DFT results

PET-OMat-S+D3(BJ) (machine-learned potential) gives Ge2H6O2S (Cmcm) (-1.5% uniaxial strain along [010]) a mean atomic volume of 13.7 Å^3/atom.
r2SCAN+D3(BJ)-ATM gives trigonal Ti4Si2CN (P-3m1) a mean atomic volume of 12.4 Å^3/atom.
PET-OMAD-S (machine-learned potential) gives hexagonal TaCu3Al2 (P6_3/mmc) a mean atomic volume of 13.5 Å^3/atom.
DFT-PBEsol gives orthorhombic La6In2SnGe (F222) a mean atomic volume of 29.7 Å^3/atom.
DFT-r2SCAN predicts that trigonal SiSn (P-3m1) (+2% axial strain in the [11-20] direction) has a mean atomic volume of 27.5 Å^3/atom.
DFT (LDA) predicts that monoclinic CdNb2O6 (C2/m) (-1.2% (001) biaxial strain) has a mean atomic volume of 12.7 Å^3/atom.
DFT-HSE06 predicts that tetragonal Zr5MnRh4 (P4/mmm) has a mean atomic volume of 17.2 Å^3/atom.
DFT-r2SCAN gives Sc5InN6 (P2/m) a mean atomic volume of 11.7 Å^3/atom.